formula  system  theory  remark  result
amorphous indium zinc oxide with an atomic In:Zn ratio of 1:2  O atom (bonded to 4 Zn; 3.65 Å from the defect) at an O vacancy with one H 3.9 Å away (charge -1; as H on metal; the missing O was bonded to 1 In and 3 Zn; the metals nearest to the vacant site are In at 1.7 Å, Zn at 1.8 Å, In at 2.4 Å, In at 2.5 Å and Zn at 3.2 Å)  HSE06 on r2SCAN geometries  such values missed their lab check; a learned potential made the glass; it may ionize in a larger cell; metals trap two of the electrons, and in HSE06 such forms are almost never as stable as charge +1; includes a lasting rearrangement of the glass  ¹⁷O quadrupole coupling constant (C_Q) 1.42 MHz
amorphous indium gallium zinc oxide with an atomic ratio of In:Ga:Zn = 2:3:1  O atom (bonded to 2 Ga and 1 Zn; 3.33 Å from the defect) at interstitial H (charge +1; as a hydroxyl; nearest metals Ga at 2.5 Å, Ga at 2.6 Å, Ga at 2.6 Å, Zn at 2.7 Å and In at 2.8 Å)  DFT (r2SCAN)  such values missed their lab check; a learned potential made the glass  ¹⁷O quadrupole coupling constant (C_Q) 6.16 MHz; quadrupolar asymmetry 0.26
amorphous indium gallium zinc oxide with an atomic ratio of In:Ga:Zn = 10:1:1  O atom (bonded to 4 In; 2.78 Å from the defect) at two interstitial H from a split H2 (charge 0; as one H on metal and a hydroxyl; the metals nearest to either H are In at 1.9 Å, In at 2.0 Å, In at 2.5 Å, In at 2.6 Å and In at 2.7 Å)  DFT (r2SCAN)  such values missed their lab check; a learned potential made the glass  ¹⁷O quadrupole coupling constant (C_Q) 2.03 MHz; quadrupolar asymmetry 0.59
amorphous indium gallium zinc oxide with an atomic ratio of In:Ga:Zn = 2:1:2  O atom (bonded to 1 In, 1 Ga and 1 Zn at 1.85 to 2.06 Å), pristine, quenched model 5  r2SCAN with semicore states  such values missed their lab check; a learned potential made the glass  ¹⁷O quadrupole coupling constant (C_Q) 3.96 MHz
amorphous indium gallium zinc oxide with an atomic ratio of In:Ga:Zn = 1:2:1  O atom (bonded to 1 In, 1 Ga and 1 Zn; 2.64 Å from the defect) at an O vacancy holding one H (charge +1; as H on metal; the missing O was bonded to 1 In and 2 Ga; nearest metals Ga at 1.9 Å, In at 2.1 Å, Ga at 2.4 Å, Zn at 2.8 Å and In at 3.6 Å)  LAK on r2SCAN geometries  such values missed their lab check; a learned potential made the glass  ¹⁷O quadrupole coupling constant (C_Q) 2.45 MHz
amorphous In-Zn oxide (In:Zn = 2:1)  O atom (bonded to 3 In and 1 Zn at 1.92 to 2.29 Å), defect-free, quenched sample 4  r2SCAN with semicore states  such values missed their lab check; a learned potential made the glass  ¹⁷O quadrupole coupling constant (C_Q) 3.38 MHz
amorphous indium gallium oxide with an atomic In:Ga ratio of 3:1  O atom (bonded to 1 In and 2 Ga; 2.94 Å from the defect) at an O vacancy (charge 0; the missing O was bonded to 3 In and 1 Ga; nearest metals Ga at 1.6 Å, In at 2.0 Å, In at 2.3 Å, In at 2.7 Å and Ga at 3.4 Å)  HSE06 on r2SCAN geometries  such values missed their lab check; a learned potential made the glass; it may ionize in a larger cell  ¹⁷O quadrupole coupling constant (C_Q) 5.57 MHz
amorphous indium gallium zinc oxide with an atomic ratio of In:Ga:Zn = 3:2:1  O atom (bonded to 4 In; 3.54 Å from the defect) at interstitial H (charge +1; as a hydroxyl; nearest metals Ga at 2.5 Å, In at 2.7 Å, Zn at 2.8 Å, Ga at 3.1 Å and In at 3.1 Å)  LAK on r2SCAN geometries  such values missed their lab check; a learned potential made the glass; includes a lasting rearrangement of the glass  ¹⁷O quadrupole coupling constant (C_Q) -2.89 MHz
amorphous In-Ga oxide (In:Ga = 1:2)  O atom (bonded to 1 In and 2 Ga; 2.96 Å from the defect) at an O vacancy holding two H (charge +2; as one H on metal and a hydroxyl; the missing O was bonded to 2 In and 1 Ga; nearest metals Ga at 1.9 Å, In at 2.7 Å, Ga at 3.0 Å, Ga at 3.2 Å and In at 3.4 Å)  LAK on r2SCAN geometries  such values missed their lab check; a learned potential made the glass  ¹⁷O quadrupole coupling constant (C_Q) 5.30 MHz
amorphous gallium zinc oxide with an atomic Ga:Zn ratio of 1:5  O atom (bonded to 4 Zn; 3.98 Å from the defect) at an O vacancy holding two H (charge +2; as one H on metal and a hydroxyl; the missing O was bonded to 1 Ga and 3 Zn; nearest metals Ga at 1.8 Å, Zn at 1.9 Å, Zn at 2.5 Å, Ga at 3.2 Å and Zn at 3.2 Å)  LAK on r2SCAN geometries  such values missed their lab check; a learned potential made the glass; the sign means little, as η is near 1  ¹⁷O quadrupole coupling constant (C_Q) 0.63 MHz
amorphous indium gallium zinc oxide with an atomic ratio of In:Ga:Zn = 1:3:2  O atom (bonded to 2 In and 2 Zn at 1.95 to 2.14 Å), pristine, quenched model 6  LAK on r2SCAN geometries  such values missed their lab check; a learned potential made the glass  ¹⁷O quadrupole coupling constant (C_Q) 0.85 MHz
amorphous gallium zinc oxide with an atomic Ga:Zn ratio of 2:1  O atom (bonded to 2 Ga and 1 Zn; 2.48 Å from the defect) at interstitial H (charge -1; as a hydroxyl; nearest metals Ga at 2.5 Å, Zn at 2.6 Å, Ga at 2.7 Å, Zn at 2.7 Å and Zn at 2.9 Å)  LAK on r2SCAN geometries  such values missed their lab check; a learned potential made the glass; metals trap two of the electrons; includes a lasting rearrangement of the glass  ¹⁷O quadrupole coupling constant (C_Q) 3.57 MHz
amorphous Ga<sub>2</sub>O<sub>3</sub>  O atom (bonded to 3 Ga at 1.85 to 1.89 Å) (the higher in coupling of 2 such), pristine, quenched model 7  r2SCAN with semicore states  such values missed their lab check; a learned potential made the glass  ¹⁷O quadrupole coupling constant (C_Q) 5.72 MHz
amorphous InGaZnO4 of low density (5.53 g/cm³)  O atom (bonded to 2 In, 1 Ga and 1 Zn; to 1 In, 1 Ga and 1 Zn without the defect; 3.37 Å from the defect) at an O vacancy with one H 2.2 Å away (charge -1; as H on metal; the missing O was bonded to 2 In and 1 Ga; the metals nearest to the vacant site are In at 1.4 Å, In at 1.9 Å, Ga at 2.9 Å, Zn at 3.0 Å and Ga at 3.1 Å)  DFT (r2SCAN)  such values missed their lab check; a learned potential made the glass; it may ionize in a larger cell; metals trap two of the electrons, and in HSE06 such forms are almost never as stable as charge +1  ¹⁷O quadrupole coupling constant (C_Q) 4.43 MHz; quadrupolar asymmetry 0.74
amorphous Ga-Zn oxide (Ga:Zn = 1:2)  O atom (bonded to 1 Ga and 3 Zn; 3.49 Å from the defect) at an O vacancy with one H 2.6 Å away (charge -1; as H on metal; the missing O was bonded to 4 Zn; the metals nearest to the vacant site are Zn at 1.5 Å, Zn at 1.6 Å, Zn at 1.8 Å, Zn at 2.1 Å and Zn at 3.5 Å)  LAK on r2SCAN geometries  such values missed their lab check; a learned potential made the glass; metals trap two of the electrons, and in HSE06 such forms are almost never as stable as charge +1  ¹⁷O quadrupole coupling constant (C_Q) -3.46 MHz
amorphous indium zinc oxide with an atomic In:Zn ratio of 1:5  O atom (of a hydroxyl; neighbours Zn at 1.96 Å (which has 3 O), Zn at 2.02 Å (4 O), Zn at 2.04 Å (4 O); H at 1.026 Å; 1.03 Å from the defect) at an O vacancy holding two H (charge +2; as one H on metal and a hydroxyl; the missing O was bonded to 4 Zn; nearest metals Zn at 1.7 Å, Zn at 2.0 Å, Zn at 2.2 Å, Zn at 2.6 Å and In at 3.1 Å)  DFT (r2SCAN)  such values missed their lab check; a learned potential made the glass; includes a lasting rearrangement of the glass  ¹⁷O quadrupole coupling constant (C_Q) 3.39 MHz; quadrupolar asymmetry 0.68
amorphous indium gallium zinc oxide with an atomic ratio of In:Ga:Zn = 3:1:1  O atom (bonded to 3 In and 1 Zn at 2.02 to 2.33 Å), pristine, quenched model 5  LAK on r2SCAN geometries  such values missed their lab check; a learned potential made the glass  ¹⁷O quadrupole coupling constant (C_Q) 4.42 MHz
amorphous In-Ga oxide (In:Ga = 1:1)  O atom (bonded to 3 Ga; 3.95 Å from the defect) at interstitial H (charge +1; as a hydroxyl; nearest metals Ga at 2.4 Å, Ga at 2.4 Å, In at 2.8 Å, In at 2.9 Å and Ga at 3.0 Å)  DFT (r2SCAN)  such values missed their lab check; a learned potential made the glass; includes a lasting rearrangement of the glass  ¹⁷O quadrupole coupling constant (C_Q) 5.04 MHz; quadrupolar asymmetry 0.33
amorphous In-Ga oxide (In:Ga = 1:5)  O atom (bonded to 2 In and 1 Ga; 2.46 Å from the defect) at interstitial H (charge -1; as a hydroxyl; nearest metals Ga at 2.4 Å, In at 2.6 Å, Ga at 2.7 Å, Ga at 2.9 Å and Ga at 2.9 Å)  HSE06 on r2SCAN geometries  such values missed their lab check; a learned potential made the glass; metals trap two of the electrons, and in HSE06 such forms are almost never as stable as charge +1  ¹⁷O quadrupole coupling constant (C_Q) 5.15 MHz
amorphous indium gallium oxide with an atomic In:Ga ratio of 2:1  O atom (bonded to 4 In; 2.29 Å from the defect) at an O vacancy (charge +2; the missing O was bonded to 2 In and 1 Ga; nearest metals Ga at 2.0 Å, In at 2.0 Å, In at 2.5 Å, In at 3.4 Å and In at 3.4 Å)  DFT (r2SCAN)  such values missed their lab check; a learned potential made the glass  ¹⁷O quadrupole coupling constant (C_Q) -1.81 MHz; quadrupolar asymmetry 0.74
amorphous indium gallium zinc oxide with an atomic ratio of In:Ga:Zn = 1:4:1  O atom (bonded to 1 In, 1 Ga and 1 Zn; 3.53 Å from the defect) at an O vacancy holding two H (charge +2; as one H on metal and a hydroxyl; the missing O was bonded to 1 In, 1 Ga and 2 Zn; nearest metals Zn at 1.9 Å, Zn at 2.0 Å, Ga at 2.2 Å, In at 2.4 Å and Ga at 3.5 Å)  DFT (r2SCAN)  such values missed their lab check; a learned potential made the glass; the structure isn't a minimum in HSE06  ¹⁷O quadrupole coupling constant (C_Q) 5.62 MHz; quadrupolar asymmetry 0.30
amorphous gallium zinc oxide with an atomic Ga:Zn ratio of 5:1  O atom (bonded to 2 Ga and 1 Zn; 3.98 Å from the defect) at an O vacancy (charge +2; the missing O was bonded to 2 Ga and 1 Zn; nearest metals Zn at 2.2 Å, Ga at 2.4 Å, Ga at 2.9 Å, Zn at 3.3 Å and Ga at 3.3 Å)  HSE06 on r2SCAN geometries  such values missed their lab check; a learned potential made the glass; includes a lasting rearrangement of the glass  ¹⁷O quadrupole coupling constant (C_Q) 4.83 MHz
amorphous indium gallium zinc oxide with an atomic ratio of In:Ga:Zn = 3:1:2  O atom (bonded to 2 In, 1 Ga and 1 Zn; to 1 In, 2 Ga and 1 Zn without the defect; 1.47 Å from the defect) at an O vacancy (charge +2; the missing O was bonded to 2 In, 1 Ga and 1 Zn; nearest metals In at 1.9 Å, Ga at 2.0 Å, In at 2.6 Å, In at 2.9 Å and Zn at 3.2 Å)  LAK on r2SCAN geometries  such values missed their lab check; a learned potential made the glass; includes a lasting rearrangement of the glass  ¹⁷O quadrupole coupling constant (C_Q) 1.64 MHz
amorphous indium gallium zinc oxide with an atomic ratio of In:Ga:Zn = 5:1:6  O atom (bonded to 1 In, 1 Ga and 2 Zn; 3.66 Å from the defect) at interstitial H (charge -1; as H on metal; nearest metals Zn at 1.7 Å, In at 1.9 Å, Zn at 2.2 Å, Zn at 3.3 Å and Zn at 3.3 Å)  HSE06 on r2SCAN geometries  such values missed their lab check; a learned potential made the glass; usually not the lowest form at this charge  ¹⁷O quadrupole coupling constant (C_Q) -3.64 MHz